Simulation summary

hybrid DFT (HSE06) gives Lu on Hf's site next to interstitial Cu in monoclinic HfO2 (space group P21/c) (charge -1, spin 1/2, about C1 symmetry, nucleus: Lu with 7 O at 2.20 to 2.31 Å and 1 Cu at 2.64 Å, part of the defect, 2.64 Å from the atom with the most spin) (remark: this charge is never the stable one; the isotropic part lacks core polarization) an isotropic ¹⁷⁵Lu hyperfine coupling a of -2.17 MHz and an axial ¹⁷⁵Lu hyperfine coupling b (A∥ = a + 2b) of -0.29 MHz.